DFT results

compound; space group; case; functional; remark; substitution energy [eV]
Co3Si4Zr2; P21/c; Ta-for-Zr substitution, 1 in every 8 substituted; SOGGA; doubtful: it includes the strain energy of another functional's geometry; 0.88
As2GaIn5N4; P1; Sn-for-As substitution (next to 1 Ga and 3 In), 1 in every 4 substituted; SG4; doubtful: it includes the strain energy of another functional's geometry; 1.31
Al2Ga5InN8; P-4m2; S-for-N substitution (next to 1 Al and 3 Ga), 1 in every 16 substituted; HSE06; doubtful: the cell isn't fully relaxed; 2.09
Sn2S3Te; P3m1; Br substituting for S (site 3 of 6), 1 in 18; rVV10; -; -0.31
Au2InSr; R-3m; Pb-for-In substitution, 1 in every 8 substituted; HSE06; -; 0.56
pyrite-type ruthenium dioxide; -; Y-for-Ru substitution, 1 in every 8 substituted; PBEsol; -; -4.96
S6SnTiZr; P3m1; Ta-for-Ti substitution, 1 in every 4 substituted; r²SCAN+rVV10; -; 0.89
AgGe4Pt3Sr2; C222; In-for-Ge substitution (site 3 of 3), 1 in every 12 substituted; MACE-MPA-0 (machine-learned potential); -; 0.13
Al6Cu2Mo; P-3m1; Fe-for-Mo substitution, 1 in every 4 substituted; PBEsol; -; -0.68
Cd2HgO3; R-3m; Bi-for-Cd substitution, 1 in every 8 substituted; r2SCAN; doubtful; 0.86
BrClGe; Pmn21; Au-for-Ge substitution, 1 in every 8 substituted; LDA; doubtful: it includes the strain energy of another functional's geometry; 2.20
HgMgSe3Zn; P3m1; In-for-Hg substitution, 1 in every 4 substituted; HSE06; doubtful: it includes the strain energy of another functional's geometry; 0.25
AlPt2; Pnma; Zn-for-Al substitution, 1 in every 8 substituted; MACE-MPA-0 (machine-learned potential); -; 1.36
C4Ti3W; I4/mmm; Re-for-W substitution, 1 in every 4 substituted; HSE06; doubtful: it includes the strain energy of another functional's geometry; 0.88
Al2MnTi; P4/mmm; Cu-for-Mn substitution, 1 in every 8 substituted; PBEsol; -; 0.06
strontium orthostannate; P42/ncm; Hf-for-Sn substitution, 1 in every 4 substituted; PBEsol; -; -5.38